DFT results

Task: estimate the r2SCAN-L result for monoclinic Ag3AuSn (Cm) (remark: doubtful: it includes the strain energy of another functional's geometry).
Answer: energy of mixing from Ag4Sn and Au4Sn in the I4/m structure -32.20 meV/atom

Task: estimate the r2SCAN+rVV10 result for monoclinic AgAu3Sn (Cm) (remark: doubtful: it includes the strain energy of another functional's geometry).
Answer: energy of mixing from Ag4Sn and Au4Sn in the I4/m structure -33.97 meV/atom